Simulation summary

Formula & Symmetry & System & Functional & Remark & Result \\
\hline
a-In–Ga–Zn–O with cation ratio In:Ga:Zn = 2:3:1 & - & Zn atom (bonded to 4 O; 2.52 Å from the defect) at interstitial H (charge +1; as a hydroxyl; nearest metals Ga at 2.3 Å, Zn at 2.5 Å, In at 2.6 Å, Ga at 3.0 Å and In at 3.2 Å) & r²SCAN & such values missed their lab check; a learned potential made the glass & ⁶⁷Zn quadrupolar coupling constant C_Q 16.8 MHz; electric field gradient asymmetry parameter 0.88 \\
ordered Hf$_{0.5}$Zr$_{0.5}$O$_2$ & Cmmm, orthorhombic & Re-on-Zr substitution ($\mathrm{Re_{Zr}}$) & DD-RSH-CAM & - & closest rhenium–oxygen distance, charge state 0 2.04 Å; Δr(Re) from the lattice site, q = 0 0.00 Å; closest rhenium–oxygen distance, charge state -1 2.07 Å; Δr(Re) from the lattice site, q = -1 0.00 Å; closest rhenium–oxygen distance, charge state -2 2.11 Å; Δr(Re) from the lattice site, q = -2 0.15 Å \\
a single Ni adatom on monolayer 1T-HfSe2 & - & - & PBEsol & the same calculation in r2SCAN+rVV10 missed its lab check on metal adatoms & E$_{ads}$ (vs. isolated atom, negative = bound) -5.008 eV \\
iridium & Fm$\bar{3}$m, cubic & brittle cleavage along a (111) sheet of Fe solutes occupying Ir lattice sites, 3.91 Fe atoms/nm² (1 per 4 primitive surface cells), charge-neutral supercell, cleaved between atomic layers 2.22 Å apart & r²SCAN & - & decohesion energy without relaxation at a separation of 0.25 Å beyond the equilibrium interplanar spacing 0.541 J/m^2; decohesion energy without relaxation at a separation of 0.45 Å beyond the equilibrium interplanar spacing 1.338 J/m^2; decohesion energy without relaxation at a separation of 0.65 Å beyond the equilibrium interplanar spacing 2.152 J/m^2; decohesion energy without relaxation at a separation of 0.9 Å beyond the equilibrium interplanar spacing 3.028 J/m^2; decohesion energy without relaxation at a separation of 1.4 Å beyond the equilibrium interplanar spacing 4.177 J/m^2; decohesion energy without relaxation at a separation of 2.2 Å beyond the equilibrium interplanar spacing 4.916 J/m^2 \\
amorphous HfO$_2$/amorphous In$_3$GaZn$_2$O$_8$ heterostructure & - & O atom (bonded to 3 Hf at 2.00 to 2.10 Å; 2.3 Å from the defect's centre; 3.2 Å into the amorphous HfO2 from the interface) at an O vacancy (charge +2; 5.5 Å into the amorphous HfO2 from the interface) in a stack & HSE06 ΔSCF & atoms' shifts narrowly missed their lab check; one small model of the interface; includes a wider rearrangement of the stack; atoms move off their sites; not converged with the cell's size & O 1s core-level shift (CLS) referenced to the same atom in the defect-free cell 0.45 eV \\
copper(I) oxide & Pn$\bar{3}$m, cubic & Zn–vacancy defect pair ($\mathrm{Zn_{Cu}}$–$\mathrm{V_{O}}$), most stable geometry for each charge state & r²SCAN & one charge would lose its carrier to a band; not checked against measurements & charge-state transition level (−/0) referenced to the VBM 1.00 eV; pressure coefficient of ε(0/-1) − E$_V$ 9 meV/GPa; linear pressure coefficient of E$_{CBM}$ − ε(0/-1) 9 meV/GPa \\
amorphous Ga-Zn oxide (Ga:Zn = 1:5) & - & O atom (neighbours Zn at 1.90 Å (which has 3 O), Zn at 1.93 Å (3 O), Zn at 1.95 Å (5 O), Zn at 2.04 Å (5 O)), defect-free, quenched sample 2, 1 eV broadening, energy scale calibrated to ZnO's measured peak & LAK with a full core hole on r2SCAN geometries & not checked against measurements; a learned potential made the glass & cross section at the 1st of 4 maxima in the O K-edge NEXAFS spectrum 0.78 Mb; O K-edge XAS intensity at the top of peak 2 of 4 (as a cross section) 0.98 Mb; O K-edge NEXAFS cross section at the 3rd of 4 maxima 0.53 Mb; peak absorption cross section σ$_{peak}$ at the oxygen K edge (4th peak out of 4) 0.39 Mb \\
gaseous In(OEt)3 & - & name: triethoxoindium & binary-encounter-Bethe (BEB) theory on G0W0 levels//ωB97X-D3(BJ) & not checked against measurements & electron energy at the peak of the ionisation cross section 80 eV \\
Cl* on Al-terminated θ-CuAl$_2$(001) with 5.5 Cu* per nm² & - & periodic surface cell of 1.46 square nanometres & r2SCAN+rVV10//rev-vdW-DF2 & the same calculation in rev-vdW-DF2 missed its lab check on clean surfaces; the layer has a lower arrangement that the search missed & adsorption energy, with more negative values meaning stronger binding -4.09 eV; adsorption energy penalty vs. the clean surface (positive = weaker binding) -0.18 eV \\
SiH$_3$CH$_3$ adsorbed on the N(CH$_3$)$_2$-precovered Si-terminated Mo$_3$Si(110) surface (3.7 N(CH$_3$)$_2$/nm²) & - & periodic surface cell of 1.35 square nanometres & RPBE//rev-vdW-DF2 & the same calculation in rev-vdW-DF2 missed its lab check on clean surfaces; the layer rearranges into a higher form than its reference, and a lower one may exist; the search may have missed a lower arrangement of the layer & adsorption energy, with more negative values meaning stronger binding -0.37 eV; adsorption energy penalty vs. the clean surface (positive = weaker binding) 0.38 eV \\
silicon carbodiimide nitride & Aea2, orthorhombic & Re-on-C substitution ($\mathrm{Re_{C}}$), growth conditions Δμ_Re = -0.14 eV and Δμ_C = 0 eV, measured from the elemental solids or gases & r2SCAN with HSE06 band edges & the host itself is unstable; the chemical potentials are unsure; not converged with the cell's size; an unsure finite-size correction; not checked against measurements & formation energy E$_f$ of the defect with charge +3 for a Fermi level at the top of the valence band 0.62 eV; formation energy E$_f$ of the defect with charge -3 for a Fermi level at the top of the valence band 15.96 eV; formation energy E$_f$ of the defect with charge -4 for a Fermi level at the top of the valence band 22.44 eV; formation energy E$_f$ of the defect with charge -5 for a Fermi level at the top of the valence band 28.03 eV \\
amorphous gallium-zinc oxide (5:1 Ga:Zn) & - & Zn atom (bonded to 4 O; 3.74 Å from the defect) at an O vacancy holding one H (charge -1; as H on metal; the missing O was bonded to 3 Ga; nearest metals Ga at 1.6 Å, Ga at 1.7 Å, Ga at 2.1 Å, Ga at 3.2 Å and Ga at 3.6 Å) & r²SCAN & not checked against measurements; a learned potential made the glass; metals trap two of the electrons; without the cell's charged background, about 0.2 eV higher per unit of positive charge; with the core hole its sign may differ & Zn 1s binding energy shift in the initial-state approximation, relative to the Zn mean in the pristine film -0.14 eV; initial-state zinc 1s core-electron binding energy minus that of the same atom without the defect 0.10 eV \\
hydrogenated amorphous Si network (H$_{12}$Si$_{108}$) in which 10% of the atoms are H & - & reaction Si-H + HCl → Si-Cl + H2 of one molecule with one Si-H bond, at one 1.49 Å bond picked for a low transition state, with the attacked Si bonded to H at 1.49, Si at 2.40, Si at 2.44 and Si at 2.47 Å, and the leaving H to 1 Si, with the molecule beside it, before it reacts & r2SCAN+rVV10 & a learned potential made the glass & Si(attacked)–H(leaving) distance 1.51 Å; Si–Cl distance (attacked atom to the molecule's Cl) 3.92 Å; Cl–H distance (Cl from the molecule, H the transferred atom) 1.30 Å; d(H_leaving–H_transferred) 1.58 Å \\
w-aluminum nitride & - & Pt-on-Al substitution ($\mathrm{Pt_{Al}}$), charge -1, spin 1, about Cs symmetry, nucleus: Al with 4 N at 1.82 to 1.90 Å, 3.04 Å from the atom with the most spin, mean of 2 alike & PBEsol on HSE06 geometries & the isotropic part lacks core polarization & isotropic hyperfine parameter a for ²⁷Al 8.03 MHz; ²⁷Al dipolar hyperfine coupling b (A$_∥$ = a$_{iso}$ + 2b) 0.58 MHz \\
bare NiSi(010), in the setting Pnma, whose b is the shortest axis & - & Ru atom (bonded to H and 6 C, and to 2 Si and Ni of the surface) of intact adsorbed Ru(EtCp)2, coverage 0.44 per nm² & r2SCAN on r2SCAN+rVV10 geometries & the thin slab distorts; the surface is metastable, as it has a lower form; partly dissociated, with a bond stretched by over 18% & ground-state Bader charge of Ru 0.00 e; final-state partial charge on Ru from Bader analysis, including the charge of the core hole -0.27 e; core-hole-induced increase in the adsorbate's Bader electron count (overestimates CT) 1.06 \\
Co & Fm-3m & Mn-O pair (Mn on Co's site and interstitial O), 108-site supercell & r²SCAN & not checked against measurements; r2SCAN overstates cobalt's moment; the functionals find different magnetic states; only an order of magnitude, with no vibrational entropy & log10 of the equilibrium association constant K = [XY]/([X][Y]) in dilute solution at 100 °C (pair and free-solute concentrations per host atom) 4.7; log10 of the equilibrium association constant K = [XY]/([X][Y]) in dilute solution at 400 °C (pair and free-solute concentrations per host atom) 2.9 \\
NH$_2$/H-terminated Si(100)-(2×1) (one of each per dimer, all NH$_2$ on one side of the row) & - & etch step (*Si)2(*SiH)Si(NH2) + HBr(g) → (*Si)(*SiH)SiBr(NH2) + *SiH (HBr breaking the Si-Si back bond), lateral cell size: 1.18 nm² & HSE06-D3(BJ)//r2SCAN+rVV10 with a ωB97M-V cluster correction & not checked against measurements; a proton is already shared or passed in the adsorbed state & E$_{ads}$ of the reactant (negative if bound) -1.02 eV \\
amorphous InGaZnO$_4$ surface at a coverage of 6.9 OH per nm² & - & N atom (bonded to 3 C, and to Zn of the surface) of intact adsorbed (3-dimethylaminopropyl)dimethylindium, adsorbed at a surface density of 0.86 × 10¹⁴ per cm² & r2SCAN ΔSCF on r2SCAN+rVV10 geometries & not checked against measurements; one small patch, and a learned potential made the glass; the surface is metastable, as it has a lower form; partly dissociated, with a bond stretched by over 18%; a bond of the surface opens & core-level N 1s binding-energy shift (relative to N bonded to 3 C and In in gaseous InMe2(dmp)) -0.64 eV; initial-state part of the N 1s shift (relative to N bonded to 3 C and In in gaseous InMe2(dmp)) 0.41 eV; final-state (screening) part of the N 1s shift (relative to N bonded to 3 C and In in gaseous InMe2(dmp)) -1.05 eV \\
(110) facet of NiF$_2$ & - & reaction NiBr* + F* → Ni vacancy + NiFBr(g) at a top Ni atom (originally bonded to 5 F), in-plane supercell area: 1.20 nm2 & RPBE//r2SCAN+rVV10 & not checked against measurements; a state may be metastable & energy cost of releasing the etch product from the surface into the gas phase 1.83 eV \\
Zr segregant at the Ti-terminated Ru(0001)/TiN(111) coincidence interface & - & 1 solute per 1.01 nm², 16:13 surface unit cell match, twist angle 13.9°, TiN strain 0.3% and 0.3% & r²SCAN & not checked against measurements; an idealized interface, with no sites tried inside the TiN; the conductor would break within itself first & free-surface segregation energy of a solute from a substitutional site in bulk Ru to the TiN fracture surface (negative if bound) 0.89 eV \\
m-hafnia & - & Ba–Ti defect pair ($\mathrm{Ba_{Hf}}$–$\mathrm{Ti_{Hf}}$), charge -3, spin 1/2, about C1 symmetry, nucleus: Hf with 7 O at 2.06 to 2.21 Å, 3.2 Å from the atom with the most spin & PBEsol on HSE06 geometries & hardly checked against measurements for such a metal; the isotropic part lacks core polarization & A$_{iso}$(¹⁷⁷Hf) 20.8 MHz; axial part (A∥ − A$_{iso}$)/2 of the ¹⁷⁷Hf hyperfine tensor 0.32 MHz \\
parallel-stacked bilayer GaSe in the AbbA BccB configuration & - & vertical pressure P$_z$ = 4 GPa, site labels in bottom-up order, uppercase anions & rev-vdW-DF2 & not checked against measurements; sensitive to the choice of valence shells & vertical distance between the nearest atomic planes of adjacent layers 2.751 Å \\
interstitial Sn atom in porous organosilicate glass (SiCOH) with two methyls per three Si atoms & - & E$_F$ = (E$_{VBM}$ + E$_{CBM}$)/2 & HSE06 on r2SCAN geometries & not checked against measurements; the glass is a bond-switching model; a higher charge may be more stable; no lower charge was tried & equilibrium charge state 1 e \\
2×1-reconstructed (100) face of germanium with one hydrogen atom chemisorbed on every dimer atom & - & band of the N-C stretch of CH2 bonded to C and N (mixed with the rock of CH3 bonded to N; the higher in wavenumber of 2 such; one mode per cell) at the reacting site after the step Ge-H* + Hf(NEtMe)4 → Ge-Hf(NEtMe)3* + HNEtMe, slab model with a cell area of 1.3 nm² & PBEsol & the product may have lower forms & d$_{avg}$ of the bonds involved in the stretching mode 1.443 Å \\
TaSi2 & P6222 & free-standing 1.2 nm thick (10-10) film, 17 atomic layers, both faces Si-terminated and cut 0.66 Å above the next Si layer, 300 K, current along [0001] & PBEsol + non-self-consistent spin-orbit coupling on rescaled r2SCAN geometries & not checked against measurements & ballistic conductance per unit width for a Fermi level shift of -0.2 eV 2.78 G₀/nm; ballistic conductance per unit width for a Fermi level shift of -0.1 eV 4.11 G₀/nm; ballistic conductance per unit width for a Fermi level shift of +0.1 eV 4.98 G₀/nm; ballistic conductance per unit width for a Fermi level shift of +0.2 eV 4.45 G₀/nm \\
hydroxylated monoclinic ZrO$_2$ ($\bar{1}$11) facet with 4.5 μ-OH groups per nm² & - & surface Zr atom (bonded to 6 O; 1.4 Å below the adsorbate-free surface's top heavy atom) beside intact adsorbed acetone, adsorbed at a surface density of 0.75 × 10¹⁴ per cm² & r2SCAN ΔSCF on r2SCAN+rVV10 geometries & its lab check passed, but had no case like this; a bond of the surface opens; less sure for a transition metal in a compound & E$_B$(Zr 3d5/2) − E$_B$(substrate Zr 3d5/2) 0.37 eV; Zr 3d5/2 XPS shift due to initial-state effects, measured from the substrate's own peak 0.28 eV; final-state relaxation term in BE(Zr 3d5/2) − BE(substrate Zr 3d5/2) 0.09 eV \\
polar orthorhombic ZrO$_2$ (space group 29) with a cation-site Sn fraction of 6.25% & - & (111) film with ε$_{xx}$ = ε$_{yy}$ = -2% in the film plane, one quasirandom Zr$_{30}$Sn$_2$O$_{64}$ supercell, monodomain, index 1 for the long axis, index 3 for the polarization direction relative to fluorite & PBEsol & not checked against measurements & stiffness coefficient C11 398 GPa; stiffness coefficient C22 381 GPa; stiffness coefficient C33 356 GPa; stiffness coefficient C23 129 GPa; stiffness coefficient C13 125 GPa; stiffness coefficient C12 169 GPa \\
GaN (10$\bar{1}$0) surface, NH$_2$:Ga = 1:1 and H:N = 1:1 in the top layer, NH$_2$ on Ga and H on N & - & reaction N-H* + Ga(NMe2)3 → N-Ga(NMe2)2* + HNMe2 (first ligand exchange), 0.99 nm² simulation cell & HSE06-D3(BJ)//r2SCAN+rVV10 & r2SCAN+rVV10 missed its lab check on barriers & activation energy from the adsorbed state 0.79 eV; relative energy of the transition state (zero = separated reactants) -0.61 eV; reverse barrier height with respect to the products in their adsorbed state 0.26 eV \\
the gas-phase dissociative electron attachment e⁻ + ZnMePh → ZnPh + CH3⁻ & - & - & CCSD(T)//ωB97X-D3(BJ) & not checked against measurements & thermodynamic energy threshold E$_{thr}$ at 0 K 3.17 eV \\
(0001) surface of fluorinated α-Al$_2$O$_3$, 10.2 F atoms/nm² & - & ligand transfer F* + Zn(C2H5)2 → C2H5* + ZnF(C2H5), which hands C2H5 to a top Al atom (originally bonded to 2 O and 2 F), in-plane supercell area: 1.37 nm2 & HSE06-D3(BJ)//r2SCAN+rVV10 & r2SCAN+rVV10 missed its lab check on barriers; the starting site has a lower form & activation energy from the adsorbed state 0.04 eV; apparent activation barrier relative to the separated reactants -0.73 eV; energy barrier of the back reaction from the adsorbed products 0.05 eV \\
initially bare β-Si3N4(10-10), then modified (added HF: 0.8 per nm²) & - & recoil ejection of H from the surface, H atom 1.33 Å below the topmost atom, with 1 H-N bond to the surface, recoil along the outward surface normal, 1.32 nm² cell, 0 K & HSE06 on r2SCAN geometries & not checked against measurements & single-point removal energy of neutral H with no geometry optimization 4.46 eV \\
amorphous indium-gallium oxide (1:2 In:Ga) & - & O atom (bonded to 2 In and 2 Ga at 1.85 to 2.37 Å), pristine structure from quench run 3 & r²SCAN & such values missed their lab check; a learned potential made the glass; the sign means little, as η is near 1 & ¹⁷O quadrupole coupling constant (C_Q) 1.74 MHz; electric field gradient asymmetry parameter 0.99 \\